r²SCAN predicts that rutile GeO2 (P42/mnm) with a 4.17% Ce fraction on the Ge sublattice (1.5×10²¹ cm⁻³) (periodic neutral dopants, r2SCAN lattice of the undoped material, dopant site symmetry mmm, SOC not included) (remark: not checked against measurements; another form is close in energy, and other methods may prefer it) has a band velocity relative to the undoped band's (corrected for the array's band folding, conduction band, at the level that one electron per dopant would reach) of 0.86, a spectral weight kept by the unfolded band (conduction band, at the level that one electron per dopant would reach) of 75 %, a share of the band on Ce (conduction band, at the level that one electron per dopant would reach) of 7.4 % and a share of the band on the replaced atom before doping (conduction band, at the level that one electron per dopant would reach) of 2.3 %. TASK on r²SCAN geometries gives GaP (space group F-43m) doped with 7.7×10²⁰ cm⁻³ Mg occupying 3.12% of the Ga sublattice (periodically repeated neutral dopants, lattice constants fixed at the undoped r2SCAN values, no SOC) (remark: not checked against measurements) a band velocity relative to the undoped band's (corrected for the array's band folding, at the Fermi surface) of 0.94, a spectral weight kept by the unfolded band (at the Fermi surface) of 93 %, a share of the band on Mg (at the Fermi surface) of 0.6 % and a share of the band on the replaced atom before doping (at the Fermi surface) of 0.8 %. TASK on r²SCAN+rVV10 geometries predicts that 2H-WS2 (P63/mmc) containing 2.3×10²¹ cm⁻³ substitutional I_S defects (6.25% of S sites) (layered crystal in bulk form, neutral dopant superlattice, r2SCAN+rVV10 cell parameters of the undoped host, SOC excluded) (remark: not checked against measurements) has a band velocity relative to the undoped band's (corrected for the array's band folding, at the Fermi surface) of 1.07, a spectral weight kept by the unfolded band (at the Fermi surface) of 79 %, a share of the band on I (at the Fermi surface) of 6.3 % and a share of the band on the replaced atom before doping (at the Fermi surface) of 2.6 %. TASK on r²SCAN geometries gives GaAs (space group F-43m) doped with 3.4×10²⁰ cm⁻³ P occupying 1.56% of the As sublattice (periodically repeated neutral dopants, lattice constants fixed at the undoped r2SCAN values, no SOC) (remark: not checked against measurements) a band velocity relative to the undoped band's (corrected for the array's band folding, conduction band, at the level that one electron per dopant would reach) of 1, a spectral weight kept by the unfolded band (conduction band, at the level that one electron per dopant would reach) of 100 %, a share of the band on P (conduction band, at the level that one electron per dopant would reach) of 0.9 % and a share of the band on the replaced atom before doping (conduction band, at the level that one electron per dopant would reach) of 0.6 %. r²SCAN predicts that α-Ga2O3 (R-3c) doped with Hf on 3.12% of the Ga sites (1.3×10²¹ cm⁻³) (periodically repeated neutral dopants, lattice constants fixed at the undoped r2SCAN values, no SOC) (remark: not checked against measurements) has a band velocity relative to the undoped band's (corrected for the array's band folding, at the Fermi surface) of 0.98, a spectral weight kept by the unfolded band (at the Fermi surface) of 97 %, a share of the band on Hf (at the Fermi surface) of 1.0 % and a share of the band on the replaced atom before doping (at the Fermi surface) of 1.6 %. r²SCAN predicts that P-4m2 Si3Ge with 2.5×10²⁰ Ga atoms/cm³ occupying 0.694% of the Si positions (ordered alloy host, neutral dopants in a periodic supercell, site with 2 Si and 2 Ge neighbors, lattice fixed at undoped r2SCAN values, C2v site, without spin-orbit coupling) (remark: not checked against measurements; another form is close in energy, and other methods may prefer it) has a band velocity relative to the undoped band's (corrected for the array's band folding, at the Fermi surface) of 0.98, a spectral weight kept by the unfolded band (at the Fermi surface) of 94 %, a share of the band on Ga (at the Fermi surface) of 2.3 % and a share of the band on the replaced atom before doping (at the Fermi surface) of 0.5 %. TASK on r²SCAN geometries predicts that Mn-doped ZnO (P63mc, 1.39% of Zn sites substituted, 5.9×10²⁰ cm⁻³) (periodically repeated neutral dopants, lattice constants fixed at the undoped r2SCAN values, no SOC) (remark: not checked against measurements) has a band velocity relative to the undoped band's (corrected for the array's band folding, conduction band, at the level that one electron per dopant would reach) of 1, a spectral weight kept by the unfolded band (conduction band, at the level that one electron per dopant would reach) of 100 %, a share of the band on Mn (conduction band, at the level that one electron per dopant would reach) of 0.5 % and a share of the band on the replaced atom before doping (conduction band, at the level that one electron per dopant would reach) of 0.7 %. r²SCAN predicts that GaSb (F-43m) with 6.25% of the Sb atoms replaced by Si (1.1×10²¹ cm⁻³) (non-SOC calculation, ordered array of charge-neutral dopants, undoped r2SCAN+rVV10 cell parameters) (remark: not checked against measurements) has a band velocity relative to the undoped band's (corrected for the array's band folding, at the Fermi surface) of 0.99, a spectral weight kept by the unfolded band (at the Fermi surface) of 99 %, a share of the band on Si (at the Fermi surface) of 2.8 % and a share of the band on the replaced atom before doping (at the Fermi surface) of 4.7 %. r²SCAN predicts that Sb_Ti-doped TiO2 anatase (I41/amd) at 6.25% Ti-site occupancy (1.8×10^21 cm^-3) (periodically repeated neutral dopants, lattice constants fixed at the undoped r2SCAN values, no SOC) (remark: not checked against measurements) has a band velocity relative to the undoped band's (corrected for the array's band folding, at the Fermi surface) of 0.97, a spectral weight kept by the unfolded band (at the Fermi surface) of 90 %, a share of the band on Sb (at the Fermi surface) of 0.2 % and a share of the band on the replaced atom before doping (at the Fermi surface) of 6.0 %. LAK on r²SCAN geometries predicts that InP (F-43m) with Tl on 6.25% of the In sites (1.2×10²¹ cm⁻³) (periodic array of neutral dopants, at the undoped r2SCAN+rVV10 lattice, no spin-orbit coupling) (remark: not checked against measurements) has a band velocity relative to the undoped band's (corrected for the array's band folding, conduction band, at the level that one electron per dopant would reach) of 0.98, a spectral weight kept by the unfolded band (conduction band, at the level that one electron per dopant would reach) of 60 %, a share of the band on Tl (conduction band, at the level that one electron per dopant would reach) of 23 % and a share of the band on the replaced atom before doping (conduction band, at the level that one electron per dopant would reach) of 3.9 %. TASK on r²SCAN geometries predicts that AlP (F-43m) with 6.25% of the P atoms replaced by S (1.5×10²¹ cm⁻³) (periodically repeated neutral dopants, lattice constants fixed at the undoped r2SCAN values, no SOC) (remark: not checked against measurements) has a band velocity relative to the undoped band's (corrected for the array's band folding, at the Fermi surface) of 1.03, a spectral weight kept by the unfolded band (at the Fermi surface) of 94 %, a share of the band on S (at the Fermi surface) of 4.1 % and a share of the band on the replaced atom before doping (at the Fermi surface) of 2.9 %. TASK on r²SCAN geometries predicts that wurtzite-phase CdS (P6_3mc) with an I concentration of 2.8×10²⁰ cm⁻³ (1.39% of the S sites) (non-SOC calculation, ordered array of charge-neutral dopants, undoped r2SCAN+rVV10 cell parameters) (remark: not checked against measurements) has a band velocity relative to the undoped band's (corrected for the array's band folding, at the Fermi surface) of 1, a spectral weight kept by the unfolded band (at the Fermi surface) of 98 %, a share of the band on I (at the Fermi surface) of 0.5 % and a share of the band on the replaced atom before doping (at the Fermi surface) of 0.6 %. r²SCAN gives GaAs (F-43m) with 6.25% of the Ga atoms replaced by Hg (1.4×10²¹ cm⁻³) (periodically repeated neutral dopants, lattice constants fixed at the undoped r2SCAN values, no SOC) (remark: not checked against measurements; the mass is rough, as the band is strongly mixed) a band velocity relative to the undoped band's (corrected for the array's band folding, at the Fermi surface) of 0.97. r²SCAN on r²SCAN+rVV10 geometries predicts that 2H-MoS2 (P63/mmc) with Sb on 2.08% of the S sites (7.7×10²⁰ cm⁻³) (bulk layered crystal, periodic array of neutral dopants, at the undoped r2SCAN+rVV10 lattice, no spin-orbit coupling) (remark: not checked against measurements) has a band velocity relative to the undoped band's (corrected for the array's band folding, at the Fermi surface) of 0.86, a spectral weight kept by the unfolded band (at the Fermi surface) of 78 %, a share of the band on Sb (at the Fermi surface) of 6.8 % and a share of the band on the replaced atom before doping (at the Fermi surface) of 0.7 %. HSE06 on r²SCAN geometries gives BAs (F-43m) with Si on 1.56% of the B sites (5.7×10²⁰ cm⁻³) (periodic array of neutral dopants, at the undoped r2SCAN lattice, no spin-orbit coupling) (remark: not checked against measurements) a band velocity relative to the undoped band's (corrected for the array's band folding, at the Fermi surface) of 0.99, a spectral weight kept by the unfolded band (at the Fermi surface) of 95 %, a share of the band on Si (at the Fermi surface) of 3.2 % and a share of the band on the replaced atom before doping (at the Fermi surface) of 0.7 %.